SnGe5Te6 (Cm, no. 8), neutral Te self-interstitial, relative to the pure elements, supercell of 36 atoms by PET-OMAD-S (machine-learned potential) -> defect formation energy 2.05 eV
HfAuAl (P-6m2), neutral Hf vacancy, 36-atom cell, from the pure elements by LDA (remark: doubtful: it includes the strain energy of another functional's geometry) -> defect formation energy 2.76 eV
Ca-Rh-Pt compound Ca2RhPt3 (R-3m, no. 166), neutral missing Pt atom, relative to the pure elements, supercell of 24 atoms by SevenNet-l3i5 (machine-learned potential) -> defect formation energy 2.16 eV
Y5SbBi4 (Immm, no. 71), neutral missing Bi atom (site 2 of 2), relative to the pure elements, supercell of 30 atoms by LDA (remark: doubtful: it includes the strain energy of another functional's geometry) -> defect formation energy 3.37 eV
Y8SiBi3Te4 (R-3m), neutral Te vacancy (site 2 of 2), 32-atom cell, from the pure elements by r²SCAN -> defect formation energy 4.18 eV
titanium germanide Ti5Ge3 (Fmmm, no. 69), neutral H interstitial defect, Ti-rich environment, 32 atoms per supercell by GGA-PBEsol -> defect formation energy -1.14 eV
Ir2CoAl3 (P4/mmm), neutral Co vacancy, 24-atom cell, from the pure elements by r²SCAN -> defect formation energy 1.35 eV
Hf2Nb2CN3 (P4/mmm, no. 123), neutral missing Hf atom (next to 2 C and 4 N), relative to the pure elements, supercell of 32 atoms by LDA (remark: doubtful: it includes the strain energy of another functional's geometry) -> defect formation energy 4.22 eV
Y-Ir-Pb compound Y5Ir2Pb (Fmmm, no. 69), neutral missing Y atom (site 2 of 3), relative to the pure elements, supercell of 32 atoms by r2SCAN+SOC (remark: doubtful: it includes the strain energy of another functional's geometry) -> defect formation energy 2.49 eV
Z phase (NbCrN), neutral missing Nb atom, relative to the pure elements, supercell of 24 atoms by HSE06 (remark: doubtful: it includes the strain energy of another functional's geometry) -> defect formation energy 3.86 eV
Sr-Pt-Cu-Al compound SrPtCuAl5 (Imm2, no. 44), neutral Al self-interstitial, relative to the pure elements, supercell of 32 atoms by PET-OMat-S (machine-learned potential) -> defect formation energy 1.74 eV
Pd-Ag-Cu-In compound Pd2AgCuIn (R3m, no. 160), neutral antisite Ag on the In sublattice, relative to the pure elements, supercell of 35 atoms by HSE06 (remark: doubtful: it includes the strain energy of another functional's geometry) -> defect formation energy -0.21 eV
yttrium silver hafnium sulfide YAgHfS4 (Imma, no. 74), neutral antisite S on the Hf sublattice, relative to the pure elements, supercell of 28 atoms by HSE06 (remark: doubtful: it includes the strain energy of another functional's geometry) -> defect formation energy 8.31 eV
Pd9AgZn2 (P4/mmm), neutral Zn vacancy, 48-atom cell, from the pure elements by MACE-MPA-0 (machine-learned potential) -> defect formation energy 2.40 eV
TbRh3B (Pm-3m), neutral Tb vacancy, 35-atom cell, from the pure elements by SOGGA (remark: doubtful: it includes the strain energy of another functional's geometry) -> defect formation energy 6.41 eV
scandium copper sulfide Sc5CuS8 (F-43m, no. 216), neutral missing Sc atom (4-fold site), relative to the pure elements, supercell of 28 atoms by r2SCAN+D3(BJ) -> defect formation energy 7.70 eV